Calculated properties

According to HSE06, an interstitial tungsten atom in Ge (remark: this charge state isn't settled) has a nearest-neighbour distance d_NN of W (neighbour: Ge), charge +2 of 2.48 angstrom.
At the HSE06 level, an interstitial tungsten atom in orthorhombic GeSe (remark: this charge state isn't settled) shows a nearest-neighbour distance d_NN of W (neighbour: Ge), charge +3 of 2.55 angstrom, a nearest-neighbour distance d_NN of W (neighbour: Se), charge +2 of 2.49 angstrom, a nearest-neighbour distance d_NN of W (neighbour: Ge), charge +1 of 2.52 angstrom, a nearest-neighbour distance d_NN of W (neighbour: Se), charge -3 of 2.51 angstrom and a nearest-neighbour distance d_NN of W (neighbour: Ge), charge -4 of 2.51 angstrom.